Computed values

orthorhombic Hf₀.₅Zr₀.₅O₂ capacitor with W(001) electrodes and 6.0 excess oxygen atoms per nm², W atom (bonded to 1 H at 1.84 Å and 11 W at 2.67 to 3.19 Å; bonded to the added H; 3.2 Å into the electrode from the electrode's outer plane that the polarization points away from) at interstitial H (3.1 Å into the electrode from the electrode's outer plane that the polarization points away from) in a stack
functional: r²SCAN ΔSCF
remark: atoms' shifts narrowly missed their lab check; one small model of the interface; the stack has a lower, rebuilt form
change in the same atom's W 4f binding energy on introducing the defect: 0.07 eV

2H-tungsten(IV) selenide (P6₃/mmc, No. 194), Re–vacancy complex (Re_W–Va_Se), 2H polytype, at the measured lattice, charge -1, atom: W with 5 Se at 2.49 to 2.59 Å and 1 W at 2.87 Å, 2.4 Å from the defect
functional: r²SCAN ΔSCF
remark: such values missed their lab check, which had only other elements
W 4f core-level shift relative to the perfect crystal: -0.72 eV
W 4f BE shift due to initial-state effects, relative to the perfect lattice: -0.63 eV
screening contribution to the W 4f binding-energy shift with respect to the pristine crystal: -0.09 eV

amorphous HfO2 on monolayer WS2, W atom (bonded to 5 S at 2.37 to 2.42 Å; 2.4 Å from the defect's centre; 3.0 Å into the monolayer WS2 from the other interface) at an S vacancy (charge -1; spin moment 1 μB; 1.5 Å into the monolayer WS2 from the interface) in a stack
functional: HSE06 ΔSCF on HSE06+D3(BJ) geometries
remark: atoms' shifts narrowly missed their lab check; one small model of the interface; the mean of any spin-split line
change in the same atom's W 4f binding energy on introducing the defect: -0.89 eV